First-principles data

* lanthanum oxyselenide (space group P-3m1), under biaxial strain of +0.5% in the (10-10) plane: GW (G0W0 from PBE) calculated VBM–CBM gap 3.65 eV
* PbFCl-type SrFCl, under biaxial strain of +2.4% in the (001) plane: GW (G0W0 from PBE) calculated VBM–CBM gap 8.77 eV
* Ag2Cl3 (space group R-3c): LDA calculated VBM–CBM gap 0.00 eV
* C15 HfNi2 (space group Fd-3m): r²SCAN calculated VBM–CBM gap 0.00 eV
* α-quartz germanium dioxide: HSE06@PBE calculated VBM–CBM gap 5.29 eV; vs measured: band gap 6.6 eV (hexagonal, quartz type)
* InAl5P6 (space group P3m1): GW (G0W0 from PBE) calculated VBM–CBM gap 2.12 eV
* indium gallium aluminum nitride InGaAlN3 (space group P3m1): LDA calculated VBM–CBM gap 0.96 eV
* cesium cadmium lead fluoride Cs2CdPbF6 (space group Fm-3m): PBEsol calculated VBM–CBM gap 3.56 eV
* Ti3V3GeSi2 (space group P-62m), keeping the Ti3Co3GeSi2 lattice: WC calculated VBM–CBM gap 0.00 eV
* wurtzite aluminum antimonide: SCAN calculated VBM–CBM gap 1.27 eV; vs measured: AlSb (F-43m): band gap 1.58 eV (indirect)
* Cs3LuI3Br3 (space group R3m), at 1 GPa: r²SCAN calculated VBM–CBM gap 4.37 eV
* CaVAsO6 (space group Cm): PBE0 calculated VBM–CBM gap 4.68 eV
* Hg11Ga4P4Cl16 (space group C2/m), +2% axial strain in the [001] direction: HSE06@PBE calculated VBM–CBM gap 2.84 eV
* CuAu-ordered GaAlN2 (space group P-4m2), +3% uniaxial strain along [001], other dimensions held: GW (G0W0 from PBE) calculated VBM–CBM gap 3.79 eV
* Ti2SSe3, sheet: HSE03 calculated VBM–CBM gap 0.00 eV
* Lu4O3Te3 (space group Cm): HSE06@PBE calculated VBM–CBM gap 1.70 eV